DFT results

scalar-relativistic LDA run on isolated neutral Li–Mo diatomic system, lowest electronic state found, head-on collision, by centre-of-mass energy (remark: not checked against measurements) finished: internuclear separation at closest approach for E = 1 eV = 1.773 Å, internuclear separation at closest approach for E = 3 eV = 1.548 Å, internuclear separation at closest approach for E = 10 eV = 1.206 Å, internuclear separation at closest approach for E = 30 eV = 0.964 Å, internuclear separation at closest approach for E = 100 eV = 0.707 Å, internuclear separation at closest approach for E = 300 eV = 0.4994 Å
scalar-relativistic ωB97M-V run on isolated neutral C–V diatomic system, lowest electronic state found, head-on collision, by centre-of-mass energy (remark: not checked against measurements) finished: internuclear separation at closest approach for E = 1 eV = 1.207 Å, internuclear separation at closest approach for E = 3 eV = 1.158 Å, internuclear separation at closest approach for E = 10 eV = 1.048 Å, internuclear separation at closest approach for E = 30 eV = 0.899 Å, internuclear separation at closest approach for E = 100 eV = 0.705 Å, internuclear separation at closest approach for E = 300 eV = 0.523 Å
scalar-relativistic PBE0 run on an isolated pair of neutral S and Pt atoms, lowest electronic state found, head-on collision, by centre-of-mass energy (remark: not checked against measurements; lacks spin-orbit coupling, which matters here) finished: internuclear separation at closest approach for E = 1 eV = 1.617 Å, internuclear separation at closest approach for E = 3 eV = 1.566 Å, internuclear separation at closest approach for E = 10 eV = 1.450 Å, internuclear separation at closest approach for E = 30 eV = 1.279 Å, internuclear separation at closest approach for E = 100 eV = 1.048 Å
scalar-relativistic PBE0 run on isolated neutral Mg–V diatomic system, lowest electronic state found, head-on collision, by centre-of-mass energy (remark: not checked against measurements) finished: internuclear separation at closest approach for E = 1 eV = 2.091 Å, internuclear separation at closest approach for E = 3 eV = 1.832 Å, internuclear separation at closest approach for E = 10 eV = 1.476 Å, internuclear separation at closest approach for E = 30 eV = 1.182 Å, internuclear separation at closest approach for E = 100 eV = 0.899 Å, internuclear separation at closest approach for E = 300 eV = 0.630 Å
scalar-relativistic Hartree-Fock run on an isolated pair of neutral Nb atoms, lowest electronic state found, head-on collision, by centre-of-mass energy (remark: not checked against measurements) finished: internuclear separation at closest approach for E = 3000 eV = 0.4708 Å
scalar-relativistic LDA run on an isolated pair of neutral Mo and Sn atoms, lowest electronic state found, head-on collision, by centre-of-mass energy (remark: not checked against measurements) finished: internuclear separation at closest approach for E = 1000 eV = 0.700 Å, internuclear separation at closest approach for E = 3000 eV = 0.500 Å
scalar-relativistic Hartree-Fock run on isolated neutral Na–Re diatomic system, lowest electronic state found, head-on collision, by centre-of-mass energy (remark: not checked against measurements; lacks spin-orbit coupling, which matters here) finished: internuclear separation at closest approach for E = 1 eV = 2.493 Å, internuclear separation at closest approach for E = 3 eV = 2.105 Å, internuclear separation at closest approach for E = 10 eV = 1.649 Å, internuclear separation at closest approach for E = 30 eV = 1.316 Å, internuclear separation at closest approach for E = 100 eV = 1.003 Å
scalar-relativistic CCSD(T) run on isolated neutral P–Rb diatomic system, lowest electronic state found, head-on collision, by centre-of-mass energy (remark: not checked against measurements) finished: internuclear separation at closest approach for E = 1 eV = 2.253 Å, internuclear separation at closest approach for E = 3 eV = 1.961 Å, internuclear separation at closest approach for E = 10 eV = 1.624 Å, internuclear separation at closest approach for E = 30 eV = 1.343 Å, internuclear separation at closest approach for E = 100 eV = 1.045 Å, internuclear separation at closest approach for E = 300 eV = 0.761 Å
scalar-relativistic ωB97M-V run on isolated neutral Fe–Zr diatomic system, lowest electronic state found, head-on collision, by centre-of-mass energy (remark: not checked against measurements) finished: internuclear separation at closest approach for E = 1 eV = 1.583 Å, internuclear separation at closest approach for E = 3 eV = 1.504 Å, internuclear separation at closest approach for E = 10 eV = 1.368 Å, internuclear separation at closest approach for E = 30 eV = 1.203 Å, internuclear separation at closest approach for E = 100 eV = 0.989 Å, internuclear separation at closest approach for E = 300 eV = 0.794 Å
scalar-relativistic PBE0 run on an isolated pair of neutral Ni and Ta atoms, lowest electronic state found, head-on collision, by centre-of-mass energy (remark: not checked against measurements; lacks spin-orbit coupling, which matters here) finished: internuclear separation at closest approach for E = 1 eV = 1.701 Å, internuclear separation at closest approach for E = 3 eV = 1.618 Å, internuclear separation at closest approach for E = 10 eV = 1.461 Å, internuclear separation at closest approach for E = 30 eV = 1.277 Å, internuclear separation at closest approach for E = 100 eV = 1.053 Å
scalar-relativistic LDA run on an isolated pair of neutral Ne and Zn atoms, lowest electronic state found, head-on collision, by centre-of-mass energy (remark: not checked against measurements) finished: internuclear separation at closest approach for E = 1 eV = 1.893 Å, internuclear separation at closest approach for E = 3 eV = 1.601 Å, internuclear separation at closest approach for E = 10 eV = 1.316 Å, internuclear separation at closest approach for E = 30 eV = 1.087 Å, internuclear separation at closest approach for E = 100 eV = 0.847 Å, internuclear separation at closest approach for E = 300 eV = 0.621 Å
scalar-relativistic CCSD(T) run on isolated neutral Pd–Sn diatomic system, lowest electronic state found, head-on collision, by centre-of-mass energy (remark: not checked against measurements) finished: internuclear separation at closest approach for E = 1000 eV = 0.712 Å
scalar-relativistic PBE0 run on isolated neutral Cl–Sn diatomic system, lowest electronic state found, head-on collision, by centre-of-mass energy (remark: not checked against measurements) finished: internuclear separation at closest approach for E = 1000 eV = 0.582 Å, internuclear separation at closest approach for E = 3000 eV = 0.3927 Å
scalar-relativistic MP2 run on an isolated pair of neutral Co and W atoms, lowest electronic state found, head-on collision, by centre-of-mass energy (remark: not checked against measurements; lacks spin-orbit coupling, which matters here; far from CCSD(T), as second order isn't enough) finished: internuclear separation at closest approach for E = 1 eV = 1.522 Å, internuclear separation at closest approach for E = 3 eV = 1.481 Å, internuclear separation at closest approach for E = 10 eV = 1.379 Å, internuclear separation at closest approach for E = 30 eV = 1.239 Å
scalar-relativistic ωB97M-V run on isolated neutral Cl–As diatomic system, lowest electronic state found, head-on collision, by centre-of-mass energy (remark: not checked against measurements) finished: internuclear separation at closest approach for E = 1000 eV = 0.517 Å, internuclear separation at closest approach for E = 3000 eV = 0.3423 Å
scalar-relativistic ωB97M-V run on isolated neutral Nb–Pt diatomic system, lowest electronic state found, head-on collision, by centre-of-mass energy (remark: not checked against measurements; lacks spin-orbit coupling, which matters here) finished: internuclear separation at closest approach for E = 1 eV = 1.765 Å, internuclear separation at closest approach for E = 3 eV = 1.708 Å, internuclear separation at closest approach for E = 10 eV = 1.584 Å, internuclear separation at closest approach for E = 30 eV = 1.410 Å, internuclear separation at closest approach for E = 100 eV = 1.178 Å
scalar-relativistic CCSD(T) run on isolated neutral Al–V diatomic system, lowest electronic state found, head-on collision, by centre-of-mass energy (remark: not checked against measurements) finished: internuclear separation at closest approach for E = 1 eV = 1.894 Å, internuclear separation at closest approach for E = 3 eV = 1.732 Å, internuclear separation at closest approach for E = 10 eV = 1.444 Å, internuclear separation at closest approach for E = 30 eV = 1.178 Å, internuclear separation at closest approach for E = 100 eV = 0.915 Å, internuclear separation at closest approach for E = 300 eV = 0.653 Å
scalar-relativistic MP2 run on isolated neutral Co–Pb diatomic system, lowest electronic state found, head-on collision, by centre-of-mass energy (remark: not checked against measurements; lacks spin-orbit coupling, which matters here; less sure, as one determinant describes the pair poorly; far from CCSD(T), as second order isn't enough) finished: internuclear separation at closest approach for E = 1 eV = 1.748 Å, internuclear separation at closest approach for E = 3 eV = 1.687 Å, internuclear separation at closest approach for E = 30 eV = 1.386 Å
scalar-relativistic r2SCAN run on isolated neutral O–Na diatomic system, lowest electronic state found, head-on collision, by centre-of-mass energy (remark: not checked against measurements) finished: internuclear separation at closest approach for E = 1000 eV = 0.2925 Å, internuclear separation at closest approach for E = 3000 eV = 0.1641 Å
scalar-relativistic MP2 run on an isolated pair of neutral C and Bi atoms, lowest electronic state found, head-on collision, by centre-of-mass energy (remark: not checked against measurements) finished: internuclear separation at closest approach for E = 300 eV = 0.685 Å, internuclear separation at closest approach for E = 1000 eV = 0.469 Å, internuclear separation at closest approach for E = 3000 eV = 0.3094 Å
scalar-relativistic PBE0 run on isolated neutral Al–Te diatomic system, lowest electronic state found, head-on collision, by centre-of-mass energy (remark: not checked against measurements) finished: internuclear separation at closest approach for E = 1000 eV = 0.545 Å, internuclear separation at closest approach for E = 3000 eV = 0.3665 Å
scalar-relativistic r2SCAN run on isolated neutral V–Co diatomic system, lowest electronic state found, head-on collision, by centre-of-mass energy (remark: not checked against measurements; r2SCAN's free V atom has a configuration that isn't the lowest in CCSD(T); r2SCAN's free Co atom has a configuration that isn't the lowest in CCSD(T)) finished: internuclear separation at closest approach for E = 1 eV = 1.455 Å, internuclear separation at closest approach for E = 3 eV = 1.383 Å, internuclear separation at closest approach for E = 10 eV = 1.254 Å, internuclear separation at closest approach for E = 30 eV = 1.097 Å, internuclear separation at closest approach for E = 100 eV = 0.889 Å
scalar-relativistic ωB97M-V run on isolated neutral O–Kr diatomic system, lowest electronic state found, head-on collision, by centre-of-mass energy (remark: not checked against measurements) finished: internuclear separation at closest approach for E = 1000 eV = 0.420 Å, internuclear separation at closest approach for E = 3000 eV = 0.2716 Å
scalar-relativistic CCSD(T) run on an isolated pair of neutral Be and Se atoms, lowest electronic state found, head-on collision, by centre-of-mass energy (remark: not checked against measurements) finished: internuclear separation at closest approach for E = 1000 eV = 0.3188 Å, internuclear separation at closest approach for E = 3000 eV = 0.1902 Å
scalar-relativistic MP2 run on isolated neutral Y–Sb diatomic system, lowest electronic state found, head-on collision, by centre-of-mass energy (remark: not checked against measurements; less sure, as one determinant describes the pair poorly) finished: internuclear separation at closest approach for E = 30 eV = 1.545 Å
scalar-relativistic r2SCAN run on isolated neutral Nb–Hf diatomic system, lowest electronic state found, head-on collision, by centre-of-mass energy (remark: not checked against measurements; lacks spin-orbit coupling, which matters here) finished: internuclear separation at closest approach for E = 1 eV = 1.764 Å, internuclear separation at closest approach for E = 3 eV = 1.701 Å, internuclear separation at closest approach for E = 10 eV = 1.570 Å, internuclear separation at closest approach for E = 30 eV = 1.389 Å, internuclear separation at closest approach for E = 100 eV = 1.152 Å
scalar-relativistic LDA run on isolated neutral Li–Ne diatomic system, lowest electronic state found, head-on collision, by centre-of-mass energy (remark: not checked against measurements) finished: internuclear separation at closest approach for E = 1 eV = 1.408 Å, internuclear separation at closest approach for E = 3 eV = 1.204 Å, internuclear separation at closest approach for E = 10 eV = 0.978 Å, internuclear separation at closest approach for E = 30 eV = 0.769 Å, internuclear separation at closest approach for E = 100 eV = 0.519 Å, internuclear separation at closest approach for E = 300 eV = 0.3111 Å
scalar-relativistic PBE0 run on isolated neutral Re–Pb diatomic system, lowest electronic state found, head-on collision, by centre-of-mass energy (remark: not checked against measurements; lacks spin-orbit coupling, which matters here) finished: internuclear separation at closest approach for E = 1 eV = 2.092 Å, internuclear separation at closest approach for E = 3 eV = 2.001 Å, internuclear separation at closest approach for E = 10 eV = 1.819 Å, internuclear separation at closest approach for E = 30 eV = 1.588 Å, internuclear separation at closest approach for E = 100 eV = 1.296 Å
scalar-relativistic Hartree-Fock run on isolated neutral Ge–Hg diatomic system, lowest electronic state found, head-on collision, by centre-of-mass energy (remark: not checked against measurements) finished: internuclear separation at closest approach for E = 1000 eV = 0.683 Å, internuclear separation at closest approach for E = 3000 eV = 0.504 Å
scalar-relativistic LDA run on an isolated pair of neutral Pd and Sb atoms, lowest electronic state found, head-on collision, by centre-of-mass energy (remark: not checked against measurements) finished: internuclear separation at closest approach for E = 1000 eV = 0.714 Å, internuclear separation at closest approach for E = 3000 eV = 0.516 Å
scalar-relativistic CCSD(T) run on isolated neutral Sb–Pb diatomic system, lowest electronic state found, head-on collision, by centre-of-mass energy (remark: not checked against measurements; lacks spin-orbit coupling, which matters here) finished: internuclear separation at closest approach for E = 1 eV = 2.107 Å, internuclear separation at closest approach for E = 3 eV = 2.005 Å, internuclear separation at closest approach for E = 10 eV = 1.812 Å, internuclear separation at closest approach for E = 30 eV = 1.577 Å, internuclear separation at closest approach for E = 100 eV = 1.295 Å
scalar-relativistic Hartree-Fock run on an isolated pair of neutral As and Ag atoms, lowest electronic state found, head-on collision, by centre-of-mass energy (remark: not checked against measurements) finished: internuclear separation at closest approach for E = 1 eV = 2.081 Å, internuclear separation at closest approach for E = 3 eV = 1.908 Å, internuclear separation at closest approach for E = 10 eV = 1.647 Å, internuclear separation at closest approach for E = 30 eV = 1.392 Å, internuclear separation at closest approach for E = 100 eV = 1.122 Å, internuclear separation at closest approach for E = 300 eV = 0.890 Å